DFT results

the RhO2/c-BN(110) interface was studied in r2SCAN, where its interface energy equals -1.08 J/m².
Within r2SCAN, the CuSe2/6H-SiC(0001) interface is found to have an interface energy of 1.15 J/m².
Within r2SCAN, the ZrPt3/AlN(0001) interface is found to have an interface energy of 2.00 J/m².
the WC/BeTe(110) interface was studied in r2SCAN, where its interface energy equals 2.57 J/m².
RhSi on GaAs(001) was studied in r2SCAN, where its interface energy equals 1.33 J/m².
TiSi on InAs(001) was studied in r2SCAN, where its interface energy equals 0.77 J/m².
Within r2SCAN, HfPd3 on AlGaN2(0001) is found to have an interface energy of 1.61 J/m².
the Ni4B3/AlGaN2(10-10) interface was studied in r2SCAN, where its interface energy equals 1.67 J/m².
the ZrZn2/6H-SiC(0001) interface was studied in r2SCAN, where its interface energy equals 1.16 J/m².
Within r2SCAN, the YGa2/AlSb(110) interface is found to have an interface energy of 0.44 J/m².
Within r2SCAN, the Lu5Si3/Si(001) interface, with Ge segregated at the interface is found to have an interface energy of 0.85 J/m².
Within r2SCAN, the TiRe/β-Ga2O3(-201) interface is found to have an interface energy of -0.43 J/m².
the Ti3SiC2/4H-SiC(000-1) interface was studied in r2SCAN, where its interface energy equals 0.57 J/m².
the ScPd/Ge(001) interface was studied in r2SCAN, where its interface energy equals 0.21 J/m².
Within r2SCAN, Sb on AlGaSb2(110) is found to have an interface energy of 0.50 J/m².
Within r2SCAN, the CoSn2/Ga2AsSb(001) interface is found to have an interface energy of 0.58 J/m².